Computed values

At the r²SCAN level, Ti6SiC4 [P63/mmc] shows a volume of 12.0 Å³/atom. At the HSE06, as a correction to r2SCAN+rVV10 level, a CsYZnTe3(010) slab [Cmcm] shows an ionisation energy by HSE06 of 2.91 eV and an electron affinity by HSE06 at the most stable face of 0.93 eV.